DFT results

Compound	Case	Theory	Remark	E_ads of the molecule (negative = bound) [eV]
methylated a-SiO2 representing SiOCH, with surface densities of 2.8 nm⁻² for Si-CH3 and 1.4 nm⁻² for OH	SiCl4 adsorbed, 1.45 nm² cell	rev-vdW-DF2//r2SCAN+rVV10	not checked against measurements; one patch of a glass that a learned potential made; the slab may have a lower form	-0.43
W (110), bare	(cyclopentadienyl)tris(dimethylamido)zirconium adsorbed on a full inhibitor layer of aniline (bound by aniline → C6H6N* + ½ H2; 2.0 per nm²), 1.48 nm² cell	r2SCAN+rVV10	not checked against measurements; its electronic state is in doubt	-1.12
amorphous Si3N4 with surface densities of 4.3 NH2 and 4.3 NH per nm²	Hf(NO3)4 adsorbed on a full inhibitor layer of acetylacetone (enol) (bound by Hacac + NH2* → C5H7O2* + NH3; 3.4 per nm²), 1.16 nm² cell	ωB97M-V//r2SCAN+rVV10	not checked against measurements; one patch of a glass that a learned potential made; the slab has a lower form	-1.61
amorphous Ta2O5 with 4.7 OH per 100 Å² of surface	H2O adsorbed on a full inhibitor layer of bis(dimethylamino)dimethylsilane (bound by SiMe2(NMe2)2 + H* → SiC4H12N* + C2H7N; 3.1 per nm²), 1.27 nm² cell	r2SCAN+rVV10	this method missed its lab check on layers' densities and losses; one patch of a glass that a learned potential made; the slab has a lower form	-0.76
amorphous HfO2 with 6.7 OH per nm²	thiophene adsorbed, 1.19 nm² cell	optB88-vdW//r2SCAN+rVV10	not checked against measurements; one patch of a glass that a learned potential made	-0.83
amorphous Al2O3 with 7.2 OH per 100 Å² of surface	methylsilane adsorbed, 1.11 nm² cell	ωB97M-V//r2SCAN+rVV10	not checked against measurements; includes a surface proton's move; one patch of a glass that a learned potential made; the slab has a lower form	-0.61
bare WC(0001), ending in W	H2 adsorbed, 0.88 nm² cell	rev-vdW-DF2//r2SCAN+rVV10	not checked against measurements	-0.45
Ru (0001), bare	RuO4 adsorbed, 1.01 nm² cell	rev-vdW-DF2//r2SCAN+rVV10	this method missed its lab check on desorption; a lower, reacted state exists	-4.09
Co (0001), bare	H2 adsorbed, 0.84 nm² cell	optB88-vdW//r2SCAN+rVV10	not checked against measurements	-0.21
non-crystalline RuO2 skin on Ru(0001) carrying 3.8 OH groups per nm² (native oxide of ruthenium, modelled)	aniline adsorbed, 1.57 nm² cell	optB88-vdW//r2SCAN+rVV10	not checked against measurements; its electronic state is in doubt; one patch of a glass that a learned potential made	-1.77
amorphous TiO2 with 4.1 OH per 100 Å² of surface	tetrakis(dimethylamido)hafnium adsorbed on a full inhibitor layer of acetic acid (bound by AcOH + OH* → C2H3O2* + H2O; 4.1 per nm²), less one molecule per cell,, 1.46 nm² cell	optB88-vdW//r2SCAN+rVV10	not checked against measurements; one patch of a glass that a learned potential made	-1.22
Mo (110), bare	H2O adsorbed on a full inhibitor layer of trimethoxy(propyl)silane (bound by Si(nPr)(OMe)3 → SiC5H13O2* + CH2O* + ½ H2; 2.0 per nm²), 1.54 nm² cell	r2SCAN+rVV10	this method missed its lab check on layers' densities and losses	-0.60
TiN (100), bare	RuO4 adsorbed on a full inhibitor layer of pivalic acid (bound by tBuCOOH → C5H9O2* + ½ H2; 3.9 per nm²), less one molecule per cell,, 1.78 nm² cell	r2SCAN+rVV10	not checked against measurements; its electronic state is in doubt	-4.73
Cu (111), bare	(cyclopentadienyl)tris(dimethylamido)hafnium adsorbed, 0.88 nm² cell	optB88-vdW//r2SCAN+rVV10	not checked against measurements; crowded by its periodic images	-1.01
wurtzite CoO(0001) with 5.7 bridging OH per nm² (a model of cobalt's native oxide)	tetrakis(dimethylamido)molybdenum adsorbed, 1.40 nm² cell	optB88-vdW//r2SCAN+rVV10	not checked against measurements; an electron probably moves on adsorption; includes a rearrangement of the surface; this method nearly closes the oxide's gap	-2.36
amorphous MoO3 with 4.1 OH/nm² (model of the native oxide on Mo)	HfCl4 adsorbed on a full inhibitor layer of (dimethylamino)trimethylsilane (bound by SiMe3(NMe2) + H* → SiC3H9* + C2H7N; 2.7 per nm²), 1.46 nm² cell	r2SCAN+rVV10	not checked against measurements; one patch of a glass that a learned potential made	-1.00